- Cs4Ca2Te3S (Cm), +3% shear strain between [001] and [010]: GGA-PBEsol (remark: without LO-TO splitting) highest phonon wavenumber at q = 0 (without LO–TO splitting) 278 cm^-1
- BSCl (P21/m): HSE06+D3 (remark: without LO-TO splitting) highest phonon wavenumber at q = 0 (without LO–TO splitting) 957 cm^-1